DFT results

We ran r²SCAN shifted to the HSE06 gap + spin-orbit coupling on InRhI$_{6}$ (C2) and found that its calculated onset energy in excess of the band gap E$_{g}$ is 0.23 eV, its direct absorption onset at α = 10 μm⁻¹ is 2.28 eV, its direct optical absorption coefficient α at λ = 589 nm is 0.00 per μm and its ideal PCE at 0.5 μm absorber thickness (direct transitions only) is 16.0 %.
When C$_{12}$H$_{16}$Cl$_{4}$N$_{2}$Pd (C2/m) is calculated with r²SCAN+rVV10 shifted to the HSE06 gap, the refractive index n at 9° from [100] (λ = 589 nm) is 1.58, the refractive index along the b axis at 589 nm is 1.89 and the refractive index approximately perpendicular to (001) at a wavelength of 589 nm is 1.91.